RPBE//r²SCAN+rVV10 gives the ligand transfer O* + COCl2 → O-COCl* + Cl*, which hands Cl to a top Al atom (originally bonded to 3 O) on bare alpha-Al2O3(0001) (1.37 nm² supercell) (remark: not checked against measurements; the barrier may be largely the molecule's release from another site) an activation energy from the adsorbed state of 0.87 eV, a transition-state energy relative to the separated reactants of 0.62 eV and a reverse activation energy of 2.53 eV. scalar-relativistic r²SCAN gives the Nb + Os system (two neutral atoms in free space) (lowest-energy electronic solution found, classical scattering integral over the repulsive part of the pair potential, Os impact on Nb at rest, energy as E_lab) (remark: not checked against measurements) a nuclear stopping power per unit atomic number density at 305 eV of 630 eV Å², a nuclear stopping power per unit atomic number density at 914 eV of 1300 eV Å², a nuclear stopping power per unit atomic number density at 3048 eV of 2600 eV Å² and a nuclear stopping power per unit atomic number density at 9143 eV of 4360 eV Å². r²SCAN+rVV10 predicts that the reaction [C4H12NSi]* + Ru(dmbd)(CO)3 → [C4H12NSi]Ru(dmbd)(CO)2* + CO (Ru(dmbd)(CO)3 = tricarbonyl(2,3-dimethylbutadiene)ruthenium) at a full inhibitor layer of bis(dimethylamino)dimethylsilane (bound by SiMe2(NMe2)2 + H* → SiC4H12N* + C2H7N; 0.7 per nm²) on amorphous SiO2 with a methylated surface, used as a model of SiOCH, having 2.8 Si-CH3 and 1.4 OH per square nanometer (surface cell area 1.45 nm²) (remark: an unconfirmed saddle; one patch of a glass that a learned potential made; the slab may have a lower form) has a Bader partial charge on the reacting N atom in the transition-state structure of -1.46 e, a Bader partial charge on the reacting Ru atom in the transition-state structure of 0.86 e and a Bader partial charge on the reacting C atom in the transition-state structure of 1.04 e. rev-vdW-DF2 predicts that Ni(PF3)2(ads) → Ni(PF3)(ads) + PF3(ads) on NiSi2(111) with Si termination (remark: this method missed its lab check) has an energy barrier for the surface reaction from the adsorbed initial state of 0.96 eV.